Calculated properties

Q: What does DD-r²SCANH give for Na2O3Te (P321)?
A: The computed direct band gap is 6.231 eV.

Task: estimate the HSE result for Cl6PbRb2 (Fm-3m).
Answer: computed direct band gap 2.395 eV